Computed values

| crystal | symmetry | method | result |
|---|---|---|---|
| CrHoB₄ | Pbam, no. 55 | DFT (r2SCAN) | n(Ho 5d) per atom summed over filled states 2.1; DOS-weighted average of E − E_F over occupied Ho 5d states -4.09 eV; n(Cr 3d) per atom summed over filled states 4.9; DOS-weighted average of E − E_F over occupied Cr 3d states -2.62 eV; n(B 2p) per atom summed over filled states 2.5; DOS-weighted average of E − E_F over occupied B 2p states -4.44 eV |
| Al₆ScLa | P-6m2, no. 187 | DFT (r2SCAN) | n(Al 3p) per atom summed over filled states 2.1; DOS-weighted average of E − E_F over occupied Al 3p states -3.18 eV |
| AlNbTa₆ | Pm-3, no. 200 | DFT (r2SCAN) | n(Ta 5d) per atom summed over filled states 4.0; DOS-weighted average of E − E_F over occupied Ta 5d states -1.85 eV; n(Nb 4d) per atom summed over filled states 4.3; DOS-weighted average of E − E_F over occupied Nb 4d states -1.93 eV; n(Al 3p) per atom summed over filled states 2.5; DOS-weighted average of E − E_F over occupied Al 3p states -2.81 eV |
| Th₅GaSe₄ | I4/m, no. 87 | r²SCAN+rVV10 | n(Th 5f) per atom summed over filled states 0.6; DOS-weighted average of E − E_F over occupied Th 5f states -1.77 eV; n(Se 4p) per atom summed over filled states 4.2; DOS-weighted average of E − E_F over occupied Se 4p states -4.99 eV |
| C14H12O10Pb2S2 | P21/c | r²SCAN+rVV10 | n(Pb 6s) per atom summed over filled states 1.9; occupied Pb 6s band center relative to the valence band maximum -5.05 eV; n(Pb 6p) per atom summed over filled states 0.8; occupied Pb 6p band center relative to the valence band maximum -4.20 eV; n(H 1s) per atom summed over filled states 0.7; occupied H 1s band center relative to the valence band maximum -5.09 eV |
| Ga₂ScBa | P4/mmm, no. 123 | DFT (r2SCAN) | n(Ga 4p) per atom summed over filled states 2.6; DOS-weighted average of E − E_F over occupied Ga 4p states -1.93 eV |
| SrCa2Se3 | Immm | r²SCAN+rVV10 | n(Se 4p) per atom summed over filled states 5.4; occupied Se 4p band center relative to the valence band maximum -1.42 eV |
| hexagonal BaTiO3 | P63/mmc | DFT (r2SCAN) | n(Ba 5p) per atom summed over filled states 5.9; occupied Ba 5p band center relative to the valence band maximum -10.41 eV; n(Ti 3d) per atom summed over filled states 2.0; occupied Ti 3d band center relative to the valence band maximum -3.12 eV; n(O 2p) per atom summed over filled states 5.1; occupied O 2p band center relative to the valence band maximum -2.11 eV |
| PdLa₃O₆ | R-3, no. 148 | DFT (r2SCAN) | n(La 5d) per atom summed over filled states 1.2; occupied La 5d band center relative to the valence band maximum -2.89 eV; n(La 4f) per atom summed over filled states 0.2; occupied La 4f band center relative to the valence band maximum -1.97 eV; n(Pd 4d) per atom summed over filled states 8.2; occupied Pd 4d band center relative to the valence band maximum -3.24 eV |
| InTi₆Sb | Pm-3, no. 200 | DFT (r2SCAN) | n(Ti 3d) per atom summed over filled states 2.9; DOS-weighted average of E − E_F over occupied Ti 3d states -1.35 eV; n(In 5s) per atom summed over filled states 1.2; DOS-weighted average of E − E_F over occupied In 5s states -6.46 eV; n(In 5p) per atom summed over filled states 2.9; DOS-weighted average of E − E_F over occupied In 5p states -2.35 eV |
| Ba2RhZn3Ge4 | P-4m2 | DFT (r2SCAN) | n(Ba 5p) per atom summed over filled states 6.0; DOS-weighted average of E − E_F over occupied Ba 5p states -13.44 eV; n(Rh 4d) per atom summed over filled states 8.5; DOS-weighted average of E − E_F over occupied Rh 4d states -2.18 eV; n(Zn 3d) per atom summed over filled states 10; DOS-weighted average of E − E_F over occupied Zn 3d states -7.57 eV |
| Sr2ScP2 | Ibam | r²SCAN+rVV10 | n(Sc 3d) per atom summed over filled states 2.0; DOS-weighted average of E − E_F over occupied Sc 3d states -2.40 eV; n(P 3p) per atom summed over filled states 4.6; DOS-weighted average of E − E_F over occupied P 3p states -3.14 eV |